Computed values

## SiBi4Se7 (P-3m1), -3% biaxial strain in the (0001) plane
HSE06 results
theoretical smallest direct gap: 0.869 eV

## NaAgCrO4 (I-4)
HSE06 results
theoretical smallest direct gap: 3.240 eV